Computed values

Within HSE06, the point defect In(Ga) in cubic GaSb (neutral charge state) is found to have a d(In–Sb) for the 4 closest Sb atoms of 2.77 Å and a radial force constant kr between In and each of its 4 nearest Sb neighbours of 5.8 eV/Å².